DFT results

compound; method; remark; formation energy w.r.t. H2O(g) + CH4(g) + H2(g) [eV]
cyclo-CH(O)CH2CH2CHCHCH_ads at the Ru(0001) surface; r2SCAN+rVV10//rev-vdW-DF2; the same calculation in rev-vdW-DF2 missed its lab check; 4.76